Computed values

crystal & space group & case & theory & cell volume per atom [A^3/atom] \\
\hline
In3GaAs4 & No. 115 & - & r2SCAN meta-GGA & 27.0 \\
Sc3InAlN5 & No. 107 & - & SCAN & 11.1 \\
Y2GaTe & No. 166 & - & PET-MAD-S 1.6 (machine-learned potential) & 28.0 \\
Cu2ZnGeTe4 & I-4 & +2% uniaxial strain along [100] & DFT (PBEsol) & 26.7 \\
Sc4InAl3N8 & No. 160 & - & r2SCAN meta-GGA & 10.4 \\
RbHS (rubidium bisulfide) & No. 160 & - & optPBE-vdW & 26.7 \\
Os2Se5 & C2/m & - & DFT-LDA & 22.6 \\
TiRh2Si & No. 69 & - & SevenNet-0 (machine-learned potential) & 14.0 \\